| Crystal | Case | Functional | Remark | log10 of the first-order rate constant for reaction of the adsorbed species, in s⁻¹, at 250 °C |
|---|---|---|---|---|
| clean Ru(0001) | reaction C7H5O* + H2O → benzaldehyde + OH* at a full inhibitor layer of benzaldehyde (bound by benzaldehyde → C7H5O* + ½ H2; 2.5 per nm²), supercell area 1.57 nm², p_gas = 10 Pa | transition-state theory on optB88-vdW//r2SCAN+rVV10 | r2SCAN+rVV10 missed its lab check on layers' densities and losses; includes a rearrangement of the surface; with estimated vibrations | 2.5 |
| non-crystalline SiO2 with 4.1 surface OH groups per square nanometer | reaction O-[C5H13O2Si]* + Hf(NEtMe)4 → O-Hf(NEtMe)3* + [C5H13O2Si]NEtMe (Hf(NEtMe)4 = tetrakis(ethylmethylamido)hafnium) at a full inhibitor layer of trimethoxy(propyl)silane (bound by Si(nPr)(OMe)3 + H* → SiC5H13O2* + CH4O; 2.8 per nm²), less one molecule per cell,, supercell area 1.45 nm², p_gas = 10 Pa | transition-state theory on HSE06-D3(BJ)//r2SCAN+rVV10 | not checked against measurements; crowded by its periodic images; one patch of a glass that a learned potential made; the slab has a lower form; with estimated vibrations | -16.5 |
| non-crystalline Al2O3 with 7.2 surface OH groups per square nanometer | reaction Mo(CO)6 → Mo(CO)5* + CO at a full inhibitor layer of acetylacetone (enol) (bound by Hacac + OH* → C5H7O2* + H2O; 3.6 per nm²), less one molecule per cell,, supercell area 1.11 nm², p_gas = 10 Pa | transition-state theory on ωB97M-V//r2SCAN+rVV10 | not checked against measurements; one patch of a glass that a learned potential made; the slab has a lower form; with estimated vibrations | -1.2 |
| β-phase Si3N4(0001) covered by 6.0 OH and 6.0 NH per nm² | reaction N-H* + Hf(NMe2)4 → N-Hf(NMe2)3* + HNMe2 (Hf(NMe2)4 = tetrakis(dimethylamido)hafnium), supercell area 1.50 nm², p_gas = 10 Pa | transition-state theory on HSE06-D3(BJ)//r2SCAN+rVV10 | r2SCAN+rVV10 missed its lab check on sticking probabilities; an upper limit; from a constrained structure, not a true saddle; the slab has a lower form; with estimated vibrations | 7.1 |